Simulation summary

Compound  Symmetry  Case  Method  Remark  Result
hexagonal tin cobalt germanide (SnCo₃Ge₂)  P6/mmm, No. 191  -  r2SCAN  -  lattice parameter a 5.121 Å; lattice constant c 3.780 Å; density 8.527 g/cc; average distance from each atom to its closest neighbor 2.426 Å
hexagonal barium palladium antimonide (BaPdSb)  P6̄m2, No. 187  -  r2SCAN  -  cell volume per atom 30.2 Å3/atom
Bi2S2Te  C2/m  +1.5% uniaxial strain along [100], other dimensions held  HSE06+D3(BJ)  -  lowest optical phonon frequency at Γ (imaginary shown as negative) 46.47 1/cm
orthorhombic ruthenium oxide (Ru₂O₃)  Immm, No. 71  -  HSE06  -  lowest optical phonon frequency at Γ (imaginary shown as negative) -292.1 1/cm
Bi3SbSe2Te4  R3m  -  HSE06+D3(BJ)  -  cell volume per atom 30.0 Å3/atom
cubic cesium potassium sulfide (CsKS)  F4̄3m, No. 216  -  PBEsol  -  static dielectric constant 7.2
trigonal lithium scandium telluride (LiScTe₂)  P3̄m1, No. 164  -  HSE06  -  CBM effective mass 0.55 m0
Na2CdZnF6  Fm-3m  -  r2SCAN  doubtful  m_h* (harmonic average over directions) 1.056 m0
SrPbFeNbO6  F-43m  -  vdW-DF  not the ground state; doubtful: it includes the strain energy of another functional's geometry  heat of formation -2.36 eV/atom
cubic intermetallic MgLaCu₂  Fm3̄m, No. 225  -  HSE06  -  lowest optical phonon frequency at Γ (imaginary shown as negative) 54.00 1/cm
cubic intermetallic TiNbMoCu  F4̄3m, No. 216  (001) plane strained biaxially by -0.5%  HSEsol  -  lowest optical phonon frequency at Γ (imaginary shown as negative) 178.8 1/cm
cubic BaSiF₆  Fm3̄m, No. 225  -  PBEsol  -  bulk modulus 50 GPa
C15 Co₂La  -  -  MACE-MPA-0 (machine-learned potential)  -  lowest optical phonon frequency at Γ (imaginary shown as negative) 63.34 1/cm
monoclinic hafnium titanium nitride (HfTi₂N₂)  C2/m, No. 12  -  WC  -  DOS within ~0.4 eV of E_F 0.395 states/eV per atom
orthorhombic intermetallic TaMoIrPt  Pmmm, No. 47  -  LDA  doubtful: it includes the strain energy of another functional's geometry  heat of formation -0.53 eV/atom
rhombohedral ordered Mg₀.₄Cd₀.₆S₀.₂Se₀.₈  R3m, No. 160  (0001) plane strained biaxially by +0.75%  r2SCAN  -  lattice parameter a 4.276 Å; lattice constant c 51.74 Å; density 4.462 g/cc; average distance from each atom to its closest neighbor 2.589 Å; shortest center-to-vertex distance in the Mg coordination polyhedron 2.549 Å; longest Mg bond length in the first coordination shell 2.589 Å
cubic Cu₄SeO  P4̄3m, No. 215  -  BLYP  doubtful: the cell and its end members may not have kept one structure  Cu₂O–Cu₂Se mixing energy (Pn3̄m endmembers as reference) 8.483 meV/atom
Cd2Al2Se5  P-3m1  -  rVV10  -  cell volume per atom 25.5 Å3/atom
monoclinic AlGa₄BN₂As₄  Cm, No. 8  -  HSEsol  -  cell volume per atom 16.8 Å3/atom
tetragonal intermetallic MgSr₂Al₇  P4̄m2, No. 115  -  LDA  -  heat of formation -0.24 eV/atom
NbTiSb  P4/nmm  -  HSE12s  -  DOS within ~0.2 eV of E_F 0.545 states/eV per atom
cubic intermetallic MnPd₂In  Fm3̄m, No. 225  at a pressure of 10 GPa  LDA  without LO-TO splitting  top zone-centre optical mode 220 1/cm
monoclinic CdPbBr₂I₂  C2/m, No. 12  -  rVV10  -  cell volume per atom 36.1 Å3/atom
monoclinic Cs₈AsPI₂  C2/m, No. 12  -  LDA  -  G_VRH 3.44 GPa; Hill-averaged Young's modulus 9.28 GPa; largest normal-mode wavenumber at the simulation cell's Brillouin-zone center 188.2 1/cm; VRH Poisson's ratio 0.349; longitudinal wave velocity of the polycrystalline aggregate 1.974 km s⁻¹; transverse elastic wave velocity in the polycrystal 0.950 km s⁻¹
Pb6SSe5  C2/m  +1% biaxial strain in the (100) plane  HSE06  -  cell volume per atom 29.2 Å3/atom
orthorhombic intermetallic CdIr₃  Imm2, No. 44  -  HSE12  -  calculated band gap 0.00 eV
Rb2PdF3Cl  Amm2  +2.25% shear strain between [001] and [010]  HSE06  -  lowest optical phonon frequency at Γ (imaginary shown as negative) 57.35 1/cm
monoclinic ordered Cd₀.₅Zn₀.₅Se₀.₂₅S₀.₇₅  C2, No. 5  -  LDA  without LO-TO splitting  top zone-centre optical mode 327 1/cm
triclinic TaRbSICl₃  P1, No. 1  -  PBEsol  -  density 4.073 g/cc; average distance from each atom to its closest neighbor 2.500 Å; lattice parameter a 5.041 Å; b-axis length 6.877 Å; lattice constant c 7.299 Å; avg. NN distance (Cl) 2.366 Å
cubic intermetallic ScPdSn  F4̄3m, No. 216  -  HSE06  -  cell volume per atom 21.5 Å3/atom
orthorhombic vanadium aluminum germanide (V₆AlGe)  Amm2, No. 38  -  PBEsol  -  lowest optical phonon frequency at Γ (imaginary shown as negative) 90.34 1/cm; λ 0.465; electron mean free path at 300 K 2.254 nm
In4PN2Sb  Pm  -  r²SCAN+SOC  -  heat of formation -0.01 eV/atom